With r2SCAN, we obtain for tetragonal Al5Fe4Pd (space group P4/mmm) (remark: metallic, and in good metals electrons carry most of the heat) a Pugh's ratio B/G of 1.48, a speed of sound (longitudinal) of 6.23 km/s, a transverse sound velocity of 3.71 km/s, a mean acoustic wave velocity of 4.11 km/s, a characteristic Debye temperature Θ of 525 K and a lower limit of lattice thermal conductivity of 1.4 W/m-K.
Calculations on perovskite MnNdO3 with r²SCAN+U yield a Pugh's ratio B/G of 2.21, a speed of sound (longitudinal) of 5.99 km/s, a transverse sound velocity of 3.18 km/s, a mean acoustic wave velocity of 3.56 km/s, a characteristic Debye temperature Θ of 462 K and a lower limit of lattice thermal conductivity of 1.3 W/m-K.
Calculations on tetragonal AgInS4Zn2 (space group I-42m) with r2SCAN yield a Pugh's ratio B/G of 2.94, a speed of sound (longitudinal) of 4.69 km/s, a transverse sound velocity of 2.27 km/s, a mean acoustic wave velocity of 2.55 km/s, a characteristic Debye temperature Θ of 271 K and a lower limit of lattice thermal conductivity of 0.66 W/m-K.
Calculations on orthorhombic AgAuSr2 (space group Pmc21) with r2SCAN (remark: metallic, and in good metals electrons carry most of the heat) yield a Pugh's ratio B/G of 2.14, a speed of sound (longitudinal) of 3.02 km/s, a transverse sound velocity of 1.62 km/s, a mean acoustic wave velocity of 1.81 km/s, a characteristic Debye temperature Θ of 173 K and a lower limit of lattice thermal conductivity of 0.36 W/m-K.
With r2SCAN, we obtain for tetragonal GdPdSb2 (space group P4/nmm) (remark: metallic, and in good metals electrons carry most of the heat) a Pugh's ratio B/G of 2.33, a speed of sound (longitudinal) of 3.58 km/s, a transverse sound velocity of 1.87 km/s, a mean acoustic wave velocity of 2.09 km/s, a characteristic Debye temperature Θ of 216 K and a lower limit of lattice thermal conductivity of 0.49 W/m-K.
Calculations on monoclinic GdPS3Se (space group P21/m) with r²SCAN+rVV10 yield a Pugh's ratio B/G of 2.49, a speed of sound (longitudinal) of 3.13 km/s, a transverse sound velocity of 1.60 km/s, a mean acoustic wave velocity of 1.79 km/s, a characteristic Debye temperature Θ of 185 K and a lower limit of lattice thermal conductivity of 0.42 W/m-K.
Calculations on cubic HfMgRhZn (space group F-43m) with r2SCAN (remark: metallic, and in good metals electrons carry most of the heat) yield a Pugh's ratio B/G of 2.61, a speed of sound (longitudinal) of 4.59 km/s, a transverse sound velocity of 2.31 km/s, a mean acoustic wave velocity of 2.59 km/s, a characteristic Debye temperature Θ of 303 K and a lower limit of lattice thermal conductivity of 0.79 W/m-K.
Calculations on monoclinic C12H8CoCuN8O4 (space group C2/c) with r²SCAN+rVV10 yield a Pugh's ratio B/G of 2.06, a speed of sound (longitudinal) of 4.39 km/s, a transverse sound velocity of 2.39 km/s, a mean acoustic wave velocity of 2.66 km/s, a characteristic Debye temperature Θ of 342 K and a lower limit of lattice thermal conductivity of 0.95 W/m-K.